Computed values

- half-Heusler ZrPdGe in F-43m, substrate: InAs(001): r²SCAN epitaxial strain on InAs(001) (best simple match) 0.40 %, lattice mismatch strain on InAs(001) (best symmetry-preserving match) 0.40 %, misfit strain for the best simple symmetry-preserving match to InAs(001) 0.40 %, minimum matching area on InAs(001) within 2% lattice mismatch 19 Å²